At the ωB97M-V//ωB97X-D3(BJ) level, the reactant complex of the gas-phase ligand exchange PtH2(MeCp)(CH3) + AlH3 → PtH3(MeCp) + AlH2(CH3) (singlet) (remark: not checked against measurements) shows a H_rel (298 K, separated reactants as zero) of -57.0 kJ/mol.
At the PBEsol on r²SCAN geometries level, vanadium in place of an tantalum atom in amorphous Ni50Ta50 (averaged over sites) (remark: not checked against measurements; a learned potential made the glass; only 2 sites gave a value) shows an E_sub with μ_V and μ_Ta set to the bulk elements of -0.04 eV.
According to RPBE//rev-vdW-DF2, the reaction AlBrCl2* → AlBrCl* + Cl* on Al-terminated D023-ZrAl3(110) (remark: this method puts whole depositions too far uphill) has a ΔE_rxn (species adsorbed separately) of -0.12 eV.
According to hybrid DFT (HSE06), Re on Ga's site in wurtzite GaN (space group P63mc) (charge +3, spin 1/2, about Cs symmetry, nucleus: N with 1 Re at 1.87 Å and 3 Ga at 2.05 to 2.11 Å, 1.87 Å from the atom with the most spin, mean of 2 alike) has a ¹⁴N isotropic hyperfine coupling constant of -1.48 MHz, a dipolar hyperfine coupling T of ¹⁴N (A∥ = A_iso + 2T) of 3.27 MHz, a ¹⁴N nuclear quadrupole coupling constant of -0.73 MHz, a η of 0.65, a net spin within the atom's Voronoi cell of 0.048 electrons and an atomic p spin population ρp (PAW sphere) of 0.018 electrons.
According to rev-vdW-DF2//r²SCAN+rVV10, the removal of one surface atom as GeS(g) on originally adsorbate-free Ge(100) with buckled dimer rows in p(2×2) order, with 9.4 S nm⁻² added by adsorption (1.28 nm² surface cell) (remark: not checked against measurements; a rebuilt layer, which a real surface needn't reach; an upper bound) has a ΔE_rem (minimum over sites found, any ligands supplied by the surface) of 2.45 eV.
At the ωB97M-V/SMD//B3LYP-D4 level, hydrolysis of the Si–O bond in the SiO2 cluster model SiF3-OSi(OH)3 by H2O in aqueous solution (1 extra explicit H2O, pure water with no added etchant, stepwise via adduct) (remark: this method missed its lab check; the change with temperature is unreliable; the vibrations don't confirm a saddle) shows a ΔG‡ at 80 °C (maximum rise in G from the reactants or any prior minimum) of 58.7 kJ/mol, a base-10 logarithm of the per-bond Eyring rate (s⁻¹) in neat water at 80 °C of 4.2, a ΔG‡ at 160 °C (maximum rise in G from the reactants or any prior minimum) of 72.3 kJ/mol and a base-10 logarithm of the per-bond Eyring rate (s⁻¹) in neat water at 160 °C of 4.2.
According to DFT (r2SCAN), rhombohedral gallium oxide (space group #167) (corundum structure, (0001)[1-100] shear, all other stress components relaxed) has a modulus of rigidity at low strain of 86 GPa.
At the PBEsol on HSE06 geometries level, W_Hf in HZO (space group #7) (polar orthorhombic phase, Hf and Zr in alternate (001) planes, charge -2, spin 1, about C1 symmetry, nucleus: O with 2 Zr at 2.12 to 2.24 Å, 1 W at 2.18 Å and 1 Hf at 2.24 Å, 2.18 Å from the atom with the most spin) (remark: this charge is never the stable one; the sign means little, as η is near 1) shows a ¹⁷O CQ of 1.33 MHz.
According to DFT (PBEsol), a single F adatom on monolayer h-BN (remark: the same calculation in r2SCAN+rVV10 missed its lab check on barriers) has a hopping barrier along the easiest diffusion direction of 0.793 eV.
At the HSE06 on r²SCAN geometries level, an O atom (bonded to 1 In and 2 Ga; 3.15 Å from the defect) at an O vacancy holding one H (charge +1; as H on metal; the missing O was bonded to 1 In, 1 Ga and 1 Zn; nearest metals Zn at 2.0 Å, Ga at 2.0 Å, In at 2.9 Å, Ga at 3.1 Å and Ga at 3.2 Å) in a-InGaZnO (In:Ga:Zn = 1:2:1) (remark: such values missed their lab check; a learned potential made the glass) shows a C_Q(¹⁷O) of 6.67 MHz.
According to rev-vdW-DF2, the reaction Ti(N(CH3)2)2Cl2* + H* → Ti(N(CH3)2)Cl2* + HN(CH3)2* on Si/Ti-terminated Ti5Si3(0001) (remark: this method puts whole depositions too far uphill; the program warned about an electronic state) has a ΔE_rxn (species adsorbed separately) of 0.63 eV.
At the DFT (r2SCAN) level, an O atom (bonded to 1 In and 2 Ga; 3.68 Å from the defect) at interstitial H (charge +1; as a hydroxyl; nearest metals Ga at 2.4 Å, Ga at 2.5 Å, Ga at 3.2 Å, Ga at 3.2 Å and In at 3.5 Å) in a-InGaZnO (In:Ga:Zn = 2:3:1) (remark: such values missed their lab check; a learned potential made the glass; includes a lasting rearrangement of the glass) shows a C_Q(¹⁷O) of 4.34 MHz and a quadrupole asymmetry parameter η of 0.85.
According to DFT (r2SCAN), an ordered alloy with zinc at a site fraction x = 1/16 on the silicon sublattice of silicon (space group #227) (F-43m Si15Zn simulation cell, zero net charge) (remark: good to about 1 Å³) has a volume change per Zn atom relative to the pure host of 1.4 Å³.
According to LAK on r²SCAN geometries, an In atom (bonded to 6 O; 3.60 Å from the defect) at an O vacancy holding one H (charge +1; as H on metal; the missing O was bonded to 4 In; nearest metals In at 1.9 Å, In at 2.2 Å, In at 2.2 Å, In at 2.7 Å and In at 3.4 Å) in amorphous In2O3 (remark: such values missed their lab check, which had only other elements; a learned potential made the glass) has a ¹¹⁵In quadrupolar coupling constant C_Q of 299 MHz.
According to r²SCAN+rVV10, polar orthorhombic (Pca21) ZrO2 with Ca on 6.25% of the cation sites and compensating vacancies on 3.12% of the O sites (uniform switching with polar-spacer interchange, (001) film, ε_biax = +2%, one quasirandom Zr30Ca2O62 cell) (remark: not checked against measurements; the polar phase is strongly distorted) has a switching barrier Eb of 21.0 meV per formula unit, a ΔE(reversed − initial), same dopant site occupancy of 19.3 meV per formula unit and a Ps = ΔP/2 along the c axis of 34.6 μC/cm².
At the r²SCAN+rVV10 level, GaAs(110) slab, initially bare, with O surface coverage of 0.7 atoms per square nanometre (1.35 nm² surface cell) (remark: a rebuilt layer, which a real surface needn't reach; this method missed its lab check on level shifts) shows a valence band maximum of the slab's upper half relative to vacuum of -5.18 eV and a conduction band edge of the slab's upper half on the absolute (vacuum) scale of -4.31 eV.
According to LAK on r²SCAN geometries, a Ga atom (bonded to 4 O at 1.83 to 1.86 Å) (the 2nd highest in coupling of 3 such) in amorphous Ga-Zn-O with Ga:Zn = 1:2 (pristine, quenched model 4) (remark: such values missed their lab check; a learned potential made the glass) has a ⁷¹Ga C_Q of 16.3 MHz.
According to DFT (r2SCAN), an O atom (bonded to 4 Zn; 2.96 Å from the defect) at interstitial H (charge -1; as H on metal; nearest metals Zn at 1.7 Å, Zn at 1.7 Å, Zn at 1.7 Å, Zn at 3.3 Å and Zn at 3.4 Å) in amorphous In-Zn-O with In:Zn = 1:5 (remark: such values missed their lab check; a learned potential made the glass; usually not the lowest form at this charge; the sign means little, as η is near 1) has a C_Q(¹⁷O) of -1.84 MHz and a quadrupole asymmetry parameter η of 0.91.
According to G0W0@ωB97X-D3(BJ)//ωB97X-D3(BJ), gaseous Mg(EtCp)F (name: (ethylcyclopentadienyl)fluoromagnesium) (remark: not checked against measurements) has a BE of occupied level 14 (levels counted from the highest, degeneracies grouped) of 20.7 eV, a BE of occupied level 15 (levels counted from the highest, degeneracies grouped) of 22.6 eV, a BE of occupied level 16 (levels counted from the highest, degeneracies grouped) of 25.0 eV, a BE of occupied level 17 (levels counted from the highest, degeneracies grouped) of 27.2 eV and a BE of occupied level 18 (levels counted from the highest, degeneracies grouped) of 33.7 eV.
According to harmonic transition-state theory on rev-vdW-DF2, the reaction Ti(N(CH3)2)3(Cp)* → Ti(N(CH3)2)2(Cp)* + N(CH3)2* on Si/Ti-terminated C54-TiSi2(131) (axes a < b < c) (remark: this method missed its lab check on barriers; an adsorbate's ring lies on the surface, and has nearly left its metal) has a lg(k_fwd/s⁻¹) at 200 °C of 3.8, a lg(k_fwd/s⁻¹) at 300 °C of 5.4 and a lg(k_fwd/s⁻¹) at 400 °C of 6.6.
At the rev-vdW-DF2 level, atomic B on the Al-terminated γ-TiAl(110) surface (indices of the four-atom cell, 1.5 B atoms/nm², most stable site) shows a smallest of the three boron vibration frequencies in the rigid-lattice approximation of 388 cm^-1, a second lowest of the three B normal-mode frequencies in a rigid host of 470 cm^-1 and a highest of the three vibrational frequencies of B (host atoms fixed) of 580 cm^-1.
At the r²SCAN+rVV10 level, the ligand transfer O* + NbF5 → O-NbF4* + F*, which hands F to a top Sn atom (originally bonded to 5 O) on bare rutile SnO2(110) (1.29 nm² cell) (remark: sensitive to the slab's thickness; the saddle may be that of another motion) shows a ΔE_ZPE for the barrier measured from the adsorbed state of -0.01 eV and a zero-point energy correction to the transition-state energy, relative to the separated reactants of 0.04 eV.
According to r²SCAN+rVV10, the reaction Sc(C2H5)* + F* + Zn(C2H5)2(g) → Sc(C2H5)2* + ZnF(C2H5)(g) at a top Sc atom (originally bonded to 5 F) on (100) ScF3 at the fivefold site (1.62 nm² surface cell) (remark: not checked against measurements; includes a rearrangement of the surface) has a reaction energy of the ligand's uptake of 1.08 eV.
At the one-shot HSE06 on r²SCAN+rVV10 orbitals and geometries level, a free-standing (010) slab of antipolar orthorhombic (Pbca) ZrO2 with 6 cation layers (indexing cell 10.1 Å × 5.3 Å × 5.1 Å, HF uptake of 2 per 51 Å² per side) (remark: this method missed its lab check; sensitive to the arrangement of H; the k-mesh can miss a band edge) shows an average bulk-referenced IP of the two surfaces of 8.55 eV.
At the RPBE ΔSCF on r²SCAN+rVV10 geometries level, a C atom (in C3H8N; bonded to 3 H and C) of reacted Zr(NEtMe)4 (split into C9H24N3Zr (on Mo and O) and C3H8N (on Mo)) on Mo(110) slab with a p(2×1) array of O adatoms in threefold-coordinated hollows (½ monolayer) (adsorbed at an areal density of 0.55/nm²) (remark: its lab check passed, but had no case like this; other products may be lower) shows a C 1s binding energy (referenced to the Fermi level, calibrated to one measured line) of 284.76 eV.
At the r²SCAN+rVV10 level, a single W adatom on Cu(100) with Ni in a quarter of its top layer (remark: functionals disagree on its spin; the added element's arrangement is assumed) shows an adatom–surface-atom exchange energy of -1.118 eV.
According to r²SCAN on HSE06 geometries, the (Ti_Al–Y_Al) defect complex in wurtzite aluminum nitride (space group #186) (defect charge -1, total spin 1, approximate point group Cs) has a N↑ − N↓ summed over all Al atoms of 0.20 electrons, a N↑ − N↓ summed over all N atoms of 0.28 electrons, a N↑ − N↓ summed over all Ti atoms of 1.45 electrons and a N↑ − N↓ summed over all Y atoms of 0.07 electrons.
According to PBEsol on rescaled r²SCAN geometries, the complex formed by two interstitial nitrogen atoms in cubic rhodium (space group #225) (supercell with 108 lattice sites) (remark: not checked against measurements) has a binding energy of the lowest-energy configuration found (positive = attractive) of -0.021 eV.
According to r²SCAN+rVV10, non-polar orthorhombic (Pbcn) HfO2 with N on 3.12% of the anion sites and compensating vacancies on 1.56% of the O sites (clamped to the polar phase's (111) plane at +2% biaxial strain, in its own lowest orientation, Hf32O61N2 cell) (remark: not checked against measurements) has a smallest of the three pseudocubic lattice parameters of 5.010 Å, an intermediate pseudocubic lattice parameter of 5.185 Å and a largest pseudocubic lattice parameter of 5.503 Å.
At the DD-r²SCAN + one-dimensional multiphonon theory with HSE06 coupling level, Al_Ti in anatase titanium dioxide (net spin moment: 2 μB for charge +1, 1 μB for charge 0) (remark: the same atoms are lower as another defect; from an extrapolated curve; other routes probably dominate; such values missed their lab check badly, and real capture can be far faster) shows an electron trapping cross-section at 300 K, direct multiphonon mechanism, trap charge +1 before capture of 1.2e-21 cm².
According to LAK on r²SCAN geometries, an In atom (with a share of the trapped electrons; neighbours O at 2.18, 2.19 and 2.36 Å; nearest metal Zn at 3.01 Å; 2.35 Å from the defect) at an O vacancy holding one H (charge -1; as H on metal; the missing O was bonded to 4 In; nearest metals In at 1.9 Å, In at 2.1 Å, In at 2.4 Å, In at 2.9 Å and Ga at 3.5 Å) in a-InGaZnO (In:Ga:Zn = 3:2:1) (remark: such values missed their lab check, which had only other elements; a learned potential made the glass; it may ionize in a larger cell; metals trap two of the electrons, and in HSE06 such forms are almost never as stable as charge +1) has a ¹¹⁵In quadrupolar coupling constant C_Q of -303 MHz and a quadrupole asymmetry parameter η of 0.58.
According to RPBE//rev-vdW-DF2, the reaction Ir(EtCp)(chd)* + O* → Ir(cyclo[CH2CHCHCHCHCH])(EtCp)* + OH* on Ir(100) (chd: 1,3-cyclohexadiene) (remark: an adsorbed state has a lower form, perhaps behind a barrier; a lower path, on which other bonds change too, may exist) has an E_act vs. separately adsorbed reactants of 1.55 eV.